Simulation summary

When Cs₂Ag₂SiC₃ [Pmm2] is calculated with PBEsol (remark: doubtful: the cell and its end members may not have kept one structure), the enthalpy of mixing ΔH_mix from the P42/mmc end members CsAgC₂ and CsAgSi₂ is 134.5 meV atom⁻¹.